Crystal & Space group & System & Functional & Remark & Result \\
\hline
TiCrC$_{2}$ & R$\bar{3}$m & - & r²SCAN & - & volumetric mass density 5.45 g cm⁻³; formation energy with respect to competing phases 67 meV per atom; E$_{coh}$ 6.27 eV/atom; Fermi-level density of states 0.49 per eV per atom \\
CuZn$_{2}$GaTe$_{4}$(110) slab & I$\bar{4}$2m & - & r2SCAN+rVV10 & - & CBM depth below vacuum (semi-local functional) 3.69 eV; ionization energy (IE) calculated with a semilocal XC functional 4.98 eV \\
Nb2Se2S & P21/m & - & r2SCAN+D4 & - & V/N 20 Å³/atom \\
HgSnS$_{3}$ & P2$_{1}$/m & - & HSE06+D3 & - & magnetization M 0.0 Bohr magnetons per atom \\
AlB2-type USi$_{2}$ & - & - & GGA-PBEsol & - & elastic shear modulus 73 GPa; E-modulus 186 GPa \\
metanatrolite (Na$_{2}$Al$_{2}$Si$_{3}$O$_{10}$) & C2 & - & G0W0@r2SCAN & - & calculated lowest direct energy gap at the G0W0 level including spin–orbit interaction 8.27 eV; calculated E$_{g}$,dir − E$_{g}$ (G0W0+SOC) 0.00 eV \\
anti-CdI2-type Ti$_{2}$O & P$\bar{3}$m1 & - & r2SCAN+rVV10 & - & formation energy -2.0 eV/atom \\
SrIrGa$_{3}$(110) slab & Cmcm & - & the study of adsorption in BEEF-vdW (on RPBE's structures) & - & BEEF-vdW error estimate for E$_{ads}$(H) 0.12 eV; BEEF-vdW error estimate for E$_{ads}$(S) 0.12 eV; BEEF-vdW error estimate for the adsorption energy of hydrogen relative to that of sulfur 0.15 eV \\
CuZnGaSe$_{3}$ & I$\bar{4}$2d & - & r²SCAN & - & volumetric mass density 5.45 g cm⁻³; formation energy with respect to competing phases 5 meV per atom; E$_{coh}$ 3.29 eV/atom \\
BiGa$_{2}$Se$_{4}$ & P4/nnc & - & r2SCAN+rVV10 & - & magnetization M 0.0 Bohr magnetons per atom \\
thortveitite-type Sc2Ge2O7 & C2/m & O vacancy & r2SCAN, against HSE06's band edges & - & oxygen-vacancy donor ionization energy (E$_{C}$ − E$_{D}$) 3.46 eV; ionisation energy of the defect's deepest level with respect to the closer band edge 2.88 eV; acceptor charge transition level referenced to the VBM 5.09 eV \\
AgCu2PTe4 & I-42m & - & r2SCAN+rVV10 & - & formation energy 0.0 eV/atom \\
pseudobrookite Fe$_{2}$TiO$_{5}$ & - & - & r2SCAN+U+rVV10 & - & magnetization M 0.0 Bohr magnetons per atom \\
La$_{4}$Co$_{2}$Sn$_{5}$ & Amm2 & - & r²SCAN & - & formation energy -0.5 eV/atom \\
Sc2NiIr5B2 & P4/mbm & - & r²SCAN & - & volumetric mass density 14.37 g cm⁻³; formation energy with respect to competing phases 28 meV per atom; E$_{coh}$ 6.82 eV/atom; Fermi-level density of states 0.31 per eV per atom \\
CaLaAgF$_{6}$ & P3 & - & PBE0 & - & calculated band gap E$_{g}$ 6.1 eV \\
KNdCdTe$_{3}$ & Cmcm & - & HSE06+D3 & 4f levels left out & calculated band gap E$_{g}$ 1.9 eV \\
Sc$_{3}$OsC$_{4}$(100) slab & Immm & - & r2SCAN+rVV10 & - & work function φ 3.7 eV \\
V$_{3}$MoO$_{6}$ & R32 & - & r²SCAN & - & V/N 10 Å³/atom \\
post-perovskite CaSnO$_{3}$ & - & - & r2SCAN's harmonic phonons, and in part a learned potential's expansion of a structure that it relaxed and DFT didn't & - & band gap shift due to zero-point motion, with phonons from r2SCAN -567 meV; band-gap shift ΔE$_{g}$ at 300 K from the static-lattice value, using r2SCAN phonons -724 meV; rate of band-gap change with temperature around 300 K, using r2SCAN lattice dynamics -1.000 meV/K \\
TaV$_{3}$Se$_{8}$ & P$\bar{6}$m2 & - & r2SCAN+rVV10 & - & volumetric mass density 6.37 g cm⁻³; formation energy with respect to competing phases 29 meV per atom; E$_{coh}$ 4.60 eV/atom; Fermi-level density of states 0.15 per eV per atom \\
Mg$_{2}$GeO$_{4}$ & Fd$\bar{3}$m & - & HSE06 with spin-orbit coupling where it matters, over all directions & - & electron band mass 0.36 mₑ \\
Sr6CaSn(BO3)6 & R-3 & - & r²SCAN & - & bulk modulus B$_{0}$ 80 GPa \\
TmNi2Ge2 & I4/mmm & (001) surface & RPBE & on the Tm side of (001), next to Tm & dissociation barrier of adsorbed CO$_{2}$ (RPBE) 0.62 eV; RPBE transition-state energy for CO$_{2}$ dissociation -0.78 eV; RPBE dissociative adsorption energy of CO$_{2}$ (adjacent fragments) -1.24 eV \\
InVO$_{4}$ & Cmcm & - & G0W0@r2SCAN (with r2SCAN's spin-orbit coupling added) & - & calculated lowest direct energy gap at the G0W0 level including spin–orbit interaction 5.36 eV; calculated E$_{g}$,dir − E$_{g}$ (G0W0+SOC) 0.00 eV \\
Nb$_{2}$GaC MAX phase & - & neutral Ga-site vacancy, Ga-rich & r²SCAN & - & defect formation enthalpy ΔH$_{f}$ 2.5 eV \\
La$_{2}$InH$_{2}$ & I4/mmm & - & r²SCAN & - & bulk modulus B$_{0}$ 54 GPa \\
SrMg$_{2}$N$_{2}$ & P$\bar{3}$m1 & - & the study of doping limits (r2SCAN, against HSE06's band edges) & - & n-type Fermi-level limit below E$_{C}$ 0.214 eV; p-type doping limit relative to the valence band maximum 0.43 eV \\
SrAlSiN$_{3}$ & P2$_{1}$ & - & derived from HSE06, and from the study of doping limits (r2SCAN, against HSE06's band edges) & - & doping-limit window width 2.30 eV \\
Sr2TmTaO6 & P21/c & (001) surface & r²SCAN & - & surface formation energy 1.2 J m-2 \\
MgHgSi$_{2}$P$_{4}$ & I$\bar{4}$ & - & r2SCAN+rVV10 & - & formation energy -0.3 eV/atom \\
BaAg$_{4}$(112) slab & C2/m & - & r²SCAN & - & surface formation energy 0.6 J m-2 \\